HSE06 hybrid DFT gives CsRbGa2S4 [C2] a calculated largest energy gap near the Fermi level of 4.054 eV and a calculated E_gap (HOMO-LUMO) of 4.054 eV.
rev-vdW-DF2 gives Te-site As (As_Te) (site 3 of 3) in ordered MoSe0.5Te1.5 [P3m1, no. 156] (on 1 of 12 sublattice sites) an a-axis lattice constant of 3.454 Å, a lattice constant c of 13.71 Å, a mean dopant-site bond length (CN = 3) of 2.578 Å and a relative variation of the volume per atom of -1.813 %.
DFT (PBE) predicts that the (11-20) surface of TaNb2HfC3 [R3m] (4.8 Å film) has an electron work function of 3.6 eV.
DFT-LDA predicts that the (010) ordered Ge0.5Si0.5O2 surface [P21/c, no. 14] (4.3 Å thick layer) (remark: doubtful: it includes the strain energy of another functional's geometry) has a surface energy of 1.5 J m⁻².
BLYP predicts that ZnGeAsP [I212121, no. 24] has a cell volume per atom of 24 Å³ per atom.
MACE-MPA-0 (machine-learned potential) predicts that Cr4Fe3RuN2 [I4/mmm, no. 139] has a ΔHf of -0.1 eV/atom.
GFN1-xTB (tight binding) predicts that Pb2GeSi9C12 [P3m1, no. 156] has a CBM effective mass of 0.50 m₀.
DFT (PBE) gives the (110) beta-lutetium pyrosilicate surface (15.9 Å thick layer) a surface energy of 1.0 J m⁻².
PBE+D4 predicts that the (100) surface of SrSi [Cmcm] (4.7 Å film) has a calculated band-gap energy of 0.0 eV.
r²SCAN+rVV10 predicts that the (010) InGaAlP3 surface [Imm2, no. 44] (5.9 Å thick layer) has a calculated band-gap energy of 0.6 eV.
r2SCAN meta-GGA gives the (001) surface of α-MgH2 [P42/mnm] (9.0 Å film) a surface energy of 0.8 J m⁻².
vdW-DF-cx gives CdZn5Se6 [P3m1] a ΔHf of -0.6 eV/atom.
DFT (PBEsol) gives YSc2GaN4 [R3m, no. 160] an a-axis lattice constant of 3.214 Å, a lattice constant c of 30.84 Å, a density of 5.500 g cm⁻³, a mean nearest-neighbour (NN) spacing of 2.235 Å and a mean separation ⟨d⟩ between gallium and its 6 closest neighbors of 2.191 Å.
DFT (PBEsol) gives In2GaAl2As5 [Cm] a directionally averaged hole effective mass (harmonic mean) of 0.106 m₀.
r2SCAN meta-GGA predicts that the (001) B20 PtAl surface (4.9 Å thick layer) has a surface energy of 1.5 J m⁻².
DFT (PBE) predicts that the (11-20) AlBNP surface [P3m1, no. 156] (4.8 Å thick layer) has a conduction band minimum below the vacuum level of 4.0 eV.